Simulation summary

TaNb5Mo6 [Immm], (001) surface, 6.8 Å film by DFT-r2SCAN → density of states within about 0.2 eV of the Fermi energy 1.108 states/eV per atom
SrAg₂Bi₂ [P4/nmm], (100) surface, 9.5 Å film by DFT-r2SCAN → density of states within about 0.2 eV of the Fermi energy 0.370 states/eV per atom
PrRh2Si2 [I4/mmm], (100) surface, 4.0 Å film by PBEsol+U+SOC → density of states within about 0.2 eV of the Fermi energy 0.729 states/eV per atom, largest single-site spin moment (m_max) 1.918 μB, maximum magnitude of the site-projected orbital moment 0.981 μB
Sc₆In₂O [Fm3̄m], (111) surface, 10.3 Å film by DFT-PBEsol → density of states within about 0.2 eV of the Fermi energy 1.292 states/eV per atom
TiBi₂ [I4/mcm], (101) surface, 8.9 Å film by DFT-HSE06 → density of states within about 0.2 eV of the Fermi energy 0.506 states/eV per atom
Y₄CS₃ [I4/mmm], (100) surface, 10.8 Å film by DFT-HSE06 → density of states within about 0.2 eV of the Fermi energy 0.251 states/eV per atom
MoMnIrSi [F4̄3m], (110) surface, 6.3 Å film by vdW-DF (remark: doubtful) → density of states within about 0.2 eV of the Fermi energy 0.815 states/eV per atom, degree of spin polarisation around EF 15.48 %, largest single-site spin moment (m_max) 3.409 μB
Hf2PdCu [P4/mmm], (110) surface, 9.2 Å film by DFT-r2SCAN → density of states within about 0.2 eV of the Fermi energy 1.044 states/eV per atom